Simulation summary

Q: What does r²SCAN+rVV10 give for the ligand transfer F* + BBr3 → Br* + BFBr2, which hands Br to a top Al atom (originally bonded to 3 O and 3 F) on fluorinated α-Al2O3 (0001) surface with an F coverage of 15.3 nm⁻² (surface unit cell of 1.37 nm²) (remark: a surface atom is also pulled from its site; the product has a lower form)?
A: The ZPE correction to the reaction energy (separated reactants → separated products) is 0.00 eV.